Within r²SCAN, a (100) film of HfTi2O (about 9 Å thick (on the ordered crystal's own axes), with Ge for the outermost Ti) is found to have an E_vac − E_F of 4.4 eV. Within HSE, the RuCu5(100) surface (C2/m, monoclinic) (15.4 Å film) is found to have an E_vac − E_F of 4.6 eV. Within HSE, the (10-10) surface of La3Rh2In3 (P-62m) (19.8 Å film) is found to have an E_vac − E_F of 2.5 eV. A (100) film of Pd7Cu5 (about 7 Å thick ({10-10} on the underlying hexagonal axes), with Ni for the outermost Cu) was studied in GGA-PBEsol, where its E_vac − E_F equals 5.1 eV. Within N12, the Hf2ZrMo3N6(10-10) surface (P-62m, hexagonal) (13.2 Å film) is found to have an E_vac − E_F of 3.8 eV. Within DFT-LDA, the (010) surface of W2GeSi3 (Immm) (4.0 Å film) is found to have an E_vac − E_F of 4.6 eV. the CoNiSi(001) surface (Pnma, orthorhombic) (10.5 Å film) was studied in HISS, where its E_vac − E_F equals 4.8 eV. the ScNi3Ga2(10-10) surface (P6_3/mmc, hexagonal) (3.5 Å film) was studied in SCAN+rVV10, where its E_vac − E_F equals 4.5 eV.